First-principles data

TlNaZn3O4 [Cm] by PBEsol => E_form -1.28 eV atom⁻¹
tetragonal In₂Al₃AuSe₈ [P-4, No. 81] by PBEsol => E_form -0.59 eV atom⁻¹
monoclinic LiO₈ [Cm, No. 8] by rMS-RPBEl (remark: doubtful: it includes the strain energy of another functional's geometry) => E_form 0.01 eV atom⁻¹
tetragonal Cu₃SiTe₄ [I-42m, No. 121] by PBEsol => E_form -0.07 eV atom⁻¹
rhombohedral ordered Hg₀.₄Cd₀.₆Te [R3m, No. 160] by PET-MAD-S 1.6 (machine-learned potential) => E_form -0.43 eV atom⁻¹
MnCoLi2 [P4/mmm] by PET-OMat-S (machine-learned potential) => E_form 0.26 eV atom⁻¹
Cu3AsSe4 [P-43m] by HSE06 (remark: doubtful: it includes the strain energy of another functional's geometry) => E_form -0.21 eV atom⁻¹ [lab value: Cu3AsSe4 (I-42m): formation enthalpy -157.2 kJ/mol, or -0.2037 eV/atom (298 K, EMF)]
orthorhombic Mn₂MgNP [Cmcm, No. 63] by WC (remark: doubtful: it includes the strain energy of another functional's geometry) => E_form -0.65 eV atom⁻¹
hexagonal TaZr₃Sb₂As₂ [P-6m2, No. 187] by PBEsol => E_form -0.80 eV atom⁻¹
orthorhombic Ag₂BaSiSe₂Te₂ [Fmm2, No. 42] by SOGGA => E_form -0.59 eV atom⁻¹
rhombohedral Zn₅Mg₂S₇ [R3m, No. 160] by PET-OMAD-S (machine-learned potential) => E_form -0.99 eV atom⁻¹
orthorhombic Ru₃B₂ [Imma, No. 74] by MACE-MPA-0 (machine-learned potential) => E_form -0.06 eV atom⁻¹
tetragonal TaScN₂O [P4mm, No. 99] by LDA => E_form -2.05 eV atom⁻¹
trigonal MoW₅N₆ [P3m1, No. 156] by rVV10 (remark: doubtful: it includes the strain energy of another functional's geometry) => E_form -0.12 eV atom⁻¹
rhombohedral Mn₂Cu₂NiO₆ [R3, No. 146] by r2SCAN (remark: doubtful: it includes the strain energy of another functional's geometry) => E_form -1.38 eV atom⁻¹
MgTaCo2 [Fm-3m] by PET-OMat-S (machine-learned potential) => E_form -0.13 eV atom⁻¹
orthorhombic Co₇Fe [Pmmm, No. 47] by GAM (remark: doubtful: it includes the strain energy of another functional's geometry) => E_form 0.01 eV atom⁻¹
tetragonal In₂AgAu₉ [I4/mmm, No. 139], I4/mmm configuration, 67% heteroatomic pairs by PBEsol => E_form -0.10 eV atom⁻¹
FeNi2Ga [P4/mmm] by r2SCAN (remark: doubtful) => E_form -0.21 eV atom⁻¹
orthorhombic HgAg₂GeS₂Te₂ [Aem2, No. 39] by PET-OMat-S (machine-learned potential) => E_form -0.15 eV atom⁻¹
monoclinic PtYSiGe [Cm, No. 8] by r2SCAN => E_form -0.96 eV atom⁻¹
hexagonal VKSe₂ [P6₃/mmc, No. 194] by PBEsol => E_form -0.86 eV atom⁻¹
hexagonal ordered W₀.₇₅Mo₀.₂₅Se₂ [P-6m2, No. 187] by SG4 (remark: doubtful: it includes the strain energy of another functional's geometry) => E_form -0.64 eV atom⁻¹
TaMoS2Se2 [R3m] by LDA (remark: doubtful: it includes the strain energy of another functional's geometry) => E_form -0.94 eV atom⁻¹
tetragonal NiSc₂Ca [P4/mmm, No. 123] by AM05 (remark: doubtful: it includes the strain energy of another functional's geometry) => E_form -0.09 eV atom⁻¹
orthorhombic Au₅PtCoFe [Pmm2, No. 25] by HSE06 (remark: doubtful: it includes the strain energy of another functional's geometry) => E_form 0.00 eV atom⁻¹
hexagonal Zn₄Lu₃Si₂ [P-62m, No. 189] by PBEsol => E_form -0.58 eV atom⁻¹
orthorhombic In₃Ag₄Sb [Cmmm, No. 65] by PET-OMat-S (machine-learned potential) => E_form 0.09 eV atom⁻¹
rhombohedral ordered MgSe₀.₈Te₀.₂ [R3m, No. 160] by AM05 (remark: doubtful: it includes the strain energy of another functional's geometry) => E_form -1.12 eV atom⁻¹
rhombohedral AgCaCl₆ [R-3m, No. 166] by SevenNet-0 (machine-learned potential) => E_form -0.99 eV atom⁻¹
tetragonal CuNi₂Rh₄Co [P4mm, No. 99] by HSE06 (remark: doubtful) => E_form -0.06 eV atom⁻¹
SbGa3Se4Te2 [Cm] by PET-OMAD-S+D3(BJ) (machine-learned potential) => E_form -0.28 eV atom⁻¹